Crystal; Space group; Case; Method; Remark; Result
C3H2O4²⁻(aq); -; "singlet; ligand, in any protonation state: malonate"; B3LYP-D4/C-PCM with no outer waters; -; zero-point energy 134.9 kJ/mol
monoclinic HfO2; #14; N_O defect, on the 4e site with 3 Hf + 1 O neighbours at a mean 2.19 Å; DD-RSH-CAM; "a charge may not be stable; this method missed its lab check"; "transition level above valence band (+1/0) 2.40 eV; transition level below conduction band (+1/0) 4.38 eV"
SnO2 (P42/mnm) with P on 4.17% of the Sn sites (1.1×10²¹ cm⁻³); -; periodic array of neutral dopants, at the undoped r2SCAN lattice, no spin-orbit coupling; TASK on r²SCAN geometries; the same calculation in HSE06 missed its lab check; "rise of the absorption edge (undoped host with as many electrons in rigid bands) 1.405 eV; optical effective mass (undoped host with as many electrons in rigid bands) 0.414 m_e; unscreened plasma energy (undoped host with as many electrons in rigid bands) 1.96 eV"
unimolecular decomposition of GeH(OH)2(g) to Ge(OH)2(g) and H(g); -; -; r²SCAN-D4//ωB97X-D3(BJ); not checked against measurements; bond dissociation energy at 0 K 1.20 eV
aqueous Ge-O scission with HF as the etching species (GeCl(OH)2-OGeH3 cluster for GeO2); -; 3 further explicit waters, etchant at 1 mol/L, associative path; ωB97M-V/C-PCM//B3LYP-D4; this method missed its lab check; "Gibbs energy barrier at 25 °C (largest rise from the reactants or any minimum reached first) 35.0 kJ/mol; log10 of the Eyring rate per bond in s⁻¹ (25 °C, 1 mol/L of etchant) 6.7"
α-cristobalite SiO2(101) surface with 4.9 single silanol groups per nm²; -; "C atom (in C2H5S; bonded to 2 H, C and S) of the adsorbed product of the step OH* + EtSH → SEt* + H2O, coverage 0.61 per nm²"; r²SCAN ΔSCF on r²SCAN+rVV10 geometries; "not checked against measurements; the product may have lower forms"; "core-level C 1s binding-energy shift (relative to C bonded to 2 H, C and S in gaseous EtSH) -0.28 eV; initial-state part of the C 1s shift (relative to C bonded to 2 H, C and S in gaseous EtSH) 0.68 eV; final-state (screening) part of the C 1s shift (relative to C bonded to 2 H, C and S in gaseous EtSH) -0.96 eV"
surface reaction RuH2(PF3)4(ads) + H(ads) → RuH(PF3)4(ads) + H2(ads) on Ru(0001); -; -; harmonic transition-state theory on r²SCAN+rVV10//rev-vdW-DF2; "the same calculation in rev-vdW-DF2 missed its lab check on barriers; an adsorbed state has a lower form, perhaps behind a barrier; only an estimate, as no saddle converged"; "log10 of the forward rate constant in s⁻¹ (200 °C, per site at unit coverages) 13.0; log10 of the forward rate constant in s⁻¹ (300 °C, per site at unit coverages) 13.1; log10 of the forward rate constant in s⁻¹ (400 °C, per site at unit coverages) 13.1"
amorphous InGaZnO4 of low density (5.24 g/cm³); -; "O atom (bonded to 1 Ga and 2 Zn; 2.85 Å from the defect) at interstitial H (charge -1; as a hydroxyl; nearest metals Zn at 2.4 Å, Zn at 2.4 Å, Ga at 2.7 Å, In at 3.0 Å and Zn at 3.4 Å)"; HSE06 on r²SCAN geometries; "such values missed their lab check; a learned potential made the glass; metals trap two of the electrons, and in HSE06 such forms are almost never as stable as charge +1; includes a lasting rearrangement of the glass"; quadrupole coupling C_Q of ¹⁷O 5.52 MHz